Calculated properties

Formula  Symmetry  System  Functional  Result
K5LiSe3  P-62m  at a pressure of 2 GPa  GLLB-SC  calculated direct band gap 4.543 eV
GeSb2Se2Te2  Imm2  at a pressure of 0.5 GPa  PBEsol  average volume per atom 28.2 Å3/atom
alpha-tin monoselenide  Pnma  -  rev-vdW-DF2  largest Se–ligand distance in the first coordination shell 2.826 Å
Mn3Co6Ga2Si  I4/mmm  -  MACE-MPA-0 (machine-learned potential)  B_0 180 GPa